## stannous oxide, ultrathin sheet, uniaxial strain of +1% parallel to the shortest primitive vector, no Poisson relaxation
DFT (PBEsol) results
electron affinity (EA): 2.50 eV